Computed values

crystal & space group & system & method & remark & result \\
\hline
wurtzite AlN & P63mc, No. 186 & (Hf_Al + Y_Al) complex, charge 0, spin 1/2, about C1 symmetry, nucleus: N with 3 Al at 1.87 to 1.89 Å and 1 Hf at 2.10 Å, 2.1 Å from the atom with the most spin & HSE06 & - & ¹⁴N isotropic hyperfine coupling constant 11.4 MHz; nitrogen-14 anisotropic hyperfine parameter (A∥ − a)/2 1.61 MHz; ¹⁴N nuclear quadrupole coupling constant -0.92 MHz; asymmetry of the EFG tensor 0.27; ∫(ρ↑ − ρ↓) dV over the atom's Voronoi cell 0.034 electrons; PAW-sphere s spin population of the atom 0.004 electrons \\
amorphous InGaZnO_x (In/Ga/Zn molar ratio 2/1/1) & - & O atom (bonded to 3 In and 1 Zn; 3.47 Å from the defect) at an O vacancy (charge +2; the missing O was bonded to 2 In and 1 Ga; nearest metals In at 2.0 Å, In at 2.3 Å, Ga at 2.5 Å, In at 3.1 Å and In at 3.4 Å) & HSE06 on r2SCAN geometries & such values missed their lab check; a learned potential made the glass; includes a lasting rearrangement of the glass & ¹⁷O quadrupolar coupling constant C_Q -2.93 MHz \\